Simulation summary

HSE predicts that Mo3Cr5 (P4/mmm) has a DOS within ~0.2 eV of EF of 0.326 states/eV per atom.

AM05 gives cesium thallium trichloride (Pm-3m, no. 221) a DOS within ~0.2 eV of EF of 0.207 states/eV per atom.

r2SCAN+SOC predicts that ZrTi5AlP2 (Amm2) has a DOS within ~0.2 eV of EF of 0.427 states/eV per atom.

BLYP predicts that Ru2Nb2C3 (C2/m, no. 12) (at the lattice parameters of Cr2Nb2C3) has a DOS within ~0.2 eV of EF of 0.488 states/eV per atom.

LDA (VWN) predicts that LiAu4 (Immm, no. 71) has a DOS within ~0.2 eV of EF of 0.286 states/eV per atom.

LDA gives Hf2VS6 (R-3, no. 148) (at p = 2 GPa) (remark: doubtful) a DOS within ~0.2 eV of EF of 0.503 states/eV per atom.

HSE gives B1-MoN (Fm-3m) a DOS within ~0.2 eV of EF of 0.675 states/eV per atom and a mean Fermi velocity ⟨vF⟩ of 7.688 10⁵ m/s.

GGA-PBEsol predicts that CaNi2As2 (P4/nmm, no. 129) (remark: doubtful: the k-mesh, or the interpolation on it, may be too coarse) has a DOS within ~0.2 eV of EF of 0.598 states/eV per atom.

WC predicts that Sc3C2 (P-3m1, no. 164) has a DOS within ~0.2 eV of EF of 0.455 states/eV per atom.

HSE predicts that NbCoSe2 (P-4m2, no. 115) (+2.4% isotropic strain within the (001) plane) has a DOS within ~0.2 eV of EF of 0.338 states/eV per atom, a spin polarisation of the electronic states near the Fermi level of 35.68 % and a largest single-site spin moment (m_max) of 1.873 μB.

HSE predicts that nickel monosilicide (Pmmn, no. 59) has a DOS within ~0.2 eV of EF of 0.186 states/eV per atom and a mean Fermi velocity ⟨vF⟩ of 8.410 10⁵ m/s.

MS-B86bl gives V2Rh3Pt (Cmmm, no. 65) (sheared by +4.5% between the [010] and [001] axes) a DOS within ~0.2 eV of EF of 0.924 states/eV per atom.

GGA-PBEsol predicts that CrFe4Ni3 (C2, no. 5) (remark: doubtful) has a DOS within ~0.2 eV of EF of 0.986 states/eV per atom, a spin polarisation of the electronic states near the Fermi level of -31.37 % and a largest single-site spin moment (m_max) of 2.127 μB.

LDA predicts that CoPtNiSi3 (Pmm2, no. 25) (-1% isotropic strain within the (100) plane) has a DOS within ~0.2 eV of EF of 0.555 states/eV per atom.

GGA-PBEsol predicts that Fe2Ni (P-3m1, no. 164) has a DOS within ~0.2 eV of EF of 1.324 states/eV per atom, a mean Fermi velocity ⟨vF⟩ of 2.551 10⁵ m/s and a largest single-site spin moment (m_max) of 2.405 μB.

HSEsol gives A15 Ti3Ir (Pm-3n) a DOS within ~0.2 eV of EF of 0.810 states/eV per atom.